Calculated properties

Within SOGGA, TiNbMo₂O₆ (titanium niobium molybdenum oxide) [#146] is found to have a DOS within ~0.2 eV of EF of 0.646 states/eV per atom, a spin polarisation near the Fermi level of -24.39 % and a largest local spin magnetic moment μ_spin of 1.066 μB. PtCs₂F₄Cl₂ [#139] (-2% strain applied along the [001] axis) was studied in PET-MAD-S 1.6+D3(BJ) (machine-learned potential), where its average volume per atom equals 21.8 Å^3/atom. Within GGA-PBEsol, CsCuS (cesium copper sulfide) [#63] (+1.2% strain applied along the [010] axis) is found to have an average volume per atom of 32.6 Å^3/atom. Within PBEsol+D3(BJ), Sr₂NaO₆I [#148] is found to have a softest optical mode frequency at q = 0 (negative if unstable) of 41.83 1/cm, an orientationally averaged electronic relative permittivity εr,∞ of 3.489, a long-wavelength refractive index n∞ averaged over polarisation directions of 1.868 and an extraordinary minus ordinary refractive index of -0.003.